{"compound": "cubic LiI (100)/tetragonal SrS2 (112) heterojunction, coincidence cell 3", "method": "r2SCAN+rVV10 with HSE06 band edges", "VBO (LiI − SrS2) [eV]": -1.10, "CBO (LiI − SrS2) [eV]": 1.49}
{"compound": "tetragonal MgF2 (101)/orthorhombic GeS (100) heterojunction", "method": "r2SCAN+rVV10 with HSE06 band edges", "VBO (MgF2 − GeS) [eV]": -5.55, "CBO (MgF2 − GeS) [eV]": 2.39}
{"compound": "tetragonal ZnF2 (110)/cubic GaP (110) heterojunction", "method": "r2SCAN+rVV10 with HSE06 band edges", "VBO (ZnF2 − GaP) [eV]": -3.94, "CBO (ZnF2 − GaP) [eV]": 0.000796}
{"compound": "trigonal SnS2 (0001)/hexagonal BN (0001) heterojunction", "method": "r2SCAN+rVV10 with HSE06 band edges", "VBO (SnS2 − BN) [eV]": -0.601, "CBO (SnS2 − BN) [eV]": -3.83}
{"compound": "P-3m1 MgCl2(0001) on P63/mmc WSe2(0001)", "method": "r2SCAN+rVV10 with HSE06 band edges", "VBO (MgCl2 − WSe2) [eV]": -3.89, "CBO (MgCl2 − WSe2) [eV]": 1.69}
{"compound": "Fm-3m LiI(110) on F-43m TiNiSn(110)", "method": "r2SCAN+rVV10 with HSE06 band edges", "VBO (LiI − TiNiSn) [eV]": -2.59, "CBO (LiI − TiNiSn) [eV]": 1.78}
{"compound": "cubic RbF (100)/orthorhombic Ta3N5 (001) heterojunction", "method": "r2SCAN+rVV10 with HSE06 band edges", "VBO (RbF − Ta3N5) [eV]": -4.08, "CBO (RbF − Ta3N5) [eV]": 1.43}
{"compound": "tetragonal ZnF2 (101)/tetragonal CaGeN2 (101) heterojunction", "method": "r2SCAN+rVV10 with HSE06 band edges", "VBO (ZnF2 − CaGeN2) [eV]": -3.98, "CBO (ZnF2 − CaGeN2) [eV]": -1.84}
{"compound": "hexagonal LaSeF (0001)/hexagonal WS2 (0001) heterojunction", "method": "r2SCAN+rVV10 with HSE06 band edges", "VBO (LaSeF − WS2) [eV]": 0.965, "CBO (LaSeF − WS2) [eV]": 1.91}
{"compound": "cubic TaRuSb (110)/orthorhombic SiB3 (010) heterojunction", "method": "r2SCAN+rVV10 with HSE06 band edges", "VBO (TaRuSb − SiB3) [eV]": 0.705, "CBO (TaRuSb − SiB3) [eV]": -0.237}
{"compound": "R-3m Ba3V2O8(0001) on R-3m Ba3Nb2O8(0001)", "method": "r2SCAN+rVV10 with HSE06 band edges", "VBO (Ba3V2O8 − Ba3Nb2O8) [eV]": -0.00779, "CBO (Ba3V2O8 − Ba3Nb2O8) [eV]": -0.856}
{"compound": "TiO2 (101) (P4_2/mnm)/orthorhombic CrSBr (001) heterojunction", "method": "r2SCAN+rVV10 with HSE06 band edges", "VBO (TiO2 − CrSBr) [eV]": 0.160, "CBO (TiO2 − CrSBr) [eV]": 1.80}
{"compound": "P42/mnm ZnF2(110) on P42/mnm Bi2MgO6(110), fit 2", "method": "r2SCAN+rVV10 with HSE06 band edges", "VBO (ZnF2 − Bi2MgO6) [eV]": -1.03, "CBO (ZnF2 − Bi2MgO6) [eV]": 4.05}
{"compound": "orthorhombic RbO (011)/tetragonal AgTcO4 (101) heterojunction", "method": "r2SCAN+rVV10 with HSE06 band edges", "VBO (RbO − AgTcO4) [eV]": 1.43, "CBO (RbO − AgTcO4) [eV]": 2.41}
{"compound": "orthorhombic SrZrO3 (001)/cubic AlAs (110) heterojunction", "method": "r2SCAN+rVV10 with HSE06 band edges", "VBO (SrZrO3 − AlAs) [eV]": -3.06, "CBO (SrZrO3 − AlAs) [eV]": 0.266}
{"compound": "cubic CaSe (100)/tetragonal AlInP2 (100) [zincblende (110)] heterojunction, coincidence cell 2", "method": "r2SCAN+rVV10 with HSE06 band edges", "VBO (CaSe − AlInP2) [eV]": -0.593, "CBO (CaSe − AlInP2) [eV]": 0.0667}
{"compound": "P2/c ZnWO4(010) on P212121 ZnO2H2(101), fit 2", "method": "r2SCAN+rVV10 with HSE06 band edges", "VBO (ZnWO4 − ZnO2H2) [eV]": -0.296, "CBO (ZnWO4 − ZnO2H2) [eV]": -0.871}
{"compound": "cubic SrTiO3 (110)/cubic ZnS (110) heterojunction", "method": "r2SCAN+rVV10 with HSE06 band edges", "VBO (SrTiO3 − ZnS) [eV]": -1.91, "CBO (SrTiO3 − ZnS) [eV]": -1.97}
{"compound": "rhombohedral Ca2AsI (0001)/cubic BeS (110) heterojunction", "method": "r2SCAN+rVV10 with HSE06 band edges", "VBO (Ca2AsI − BeS) [eV]": 1.30, "CBO (Ca2AsI − BeS) [eV]": -0.677}
{"compound": "hexagonal MoSe2 (0001)/trigonal Se (10-10) heterojunction", "method": "r2SCAN+rVV10 with HSE06 band edges", "VBO (MoSe2 − Se) [eV]": 0.0411, "CBO (MoSe2 − Se) [eV]": -0.133}
{"compound": "tetragonal K2HgO2 (101)/tetragonal Rb2HgO2 (110) heterojunction", "method": "r2SCAN+rVV10 with HSE06 band edges", "VBO (K2HgO2 − Rb2HgO2) [eV]": -0.128, "CBO (K2HgO2 − Rb2HgO2) [eV]": -0.234}
{"compound": "tetragonal Ba3SiO5 (112)/monoclinic Ba2TiO4 (10-1) heterojunction", "method": "r2SCAN+rVV10 with HSE06 band edges", "VBO (Ba3SiO5 − Ba2TiO4) [eV]": 0.658, "CBO (Ba3SiO5 − Ba2TiO4) [eV]": -0.168}
{"compound": "hexagonal BeO (10-10)/orthorhombic BeSiN2 (010) heterojunction", "method": "r2SCAN+rVV10 with HSE06 band edges", "VBO (BeO − BeSiN2) [eV]": -1.46, "CBO (BeO − BeSiN2) [eV]": 1.63}
{"compound": "Fm-3m CdF2(111) on I4/mmm K2HgO2(001)", "method": "r2SCAN+rVV10 with HSE06 band edges", "VBO (CdF2 − K2HgO2) [eV]": -4.32, "CBO (CdF2 − K2HgO2) [eV]": -2.38}
{"compound": "tetragonal Zr3GeO8 (001)/orthorhombic Sr2Ge (100) heterojunction", "method": "r2SCAN+rVV10 with HSE06 band edges", "VBO (Zr3GeO8 − Sr2Ge) [eV]": -3.28, "CBO (Zr3GeO8 − Sr2Ge) [eV]": 1.65}
{"compound": "Fm-3m CaS(100) on P4/nmm PrOCl(001)", "method": "r2SCAN+rVV10 with HSE06 band edges", "remark": "4f levels left out", "VBO (CaS − PrOCl) [eV]": 1.90, "CBO (CaS − PrOCl) [eV]": -0.594}
{"compound": "cubic KBr (100)/cubic SiC2N4 (100) heterojunction", "method": "r2SCAN+rVV10 with HSE06 band edges", "VBO (KBr − SiC2N4) [eV]": -0.231, "CBO (KBr − SiC2N4) [eV]": -0.278}
{"compound": "cubic SrSe (100)/tetragonal Sr3SiO5 (101) heterojunction", "method": "r2SCAN+rVV10 with HSE06 band edges", "VBO (SrSe − Sr3SiO5) [eV]": 1.19, "CBO (SrSe − Sr3SiO5) [eV]": -1.48}
{"compound": "cubic KCl (100)/tetragonal GeO2 (100) heterojunction", "method": "r2SCAN+rVV10 with HSE06 band edges", "VBO (KCl − GeO2) [eV]": 1.83, "CBO (KCl − GeO2) [eV]": 4.68}
{"compound": "tetragonal InGaP2 (100) [zincblende (110)]/orthorhombic Sr2SnS4 (010) heterojunction", "method": "r2SCAN+rVV10 with HSE06 band edges", "VBO (InGaP2 − Sr2SnS4) [eV]": 1.66, "CBO (InGaP2 − Sr2SnS4) [eV]": -0.149}
{"compound": "orthorhombic Sr2SnS4 (010)/rhombohedral MgTiO3 (10-14) heterojunction", "method": "r2SCAN+rVV10 with HSE06 band edges", "VBO (Sr2SnS4 − MgTiO3) [eV]": 2.41, "CBO (Sr2SnS4 − MgTiO3) [eV]": 0.732}
{"compound": "cubic NaBr (100)/monoclinic Ga2O3 (100) heterojunction", "method": "r2SCAN+rVV10 with HSE06 band edges", "VBO (NaBr − Ga2O3) [eV]": 0.882, "CBO (NaBr − Ga2O3) [eV]": 2.05}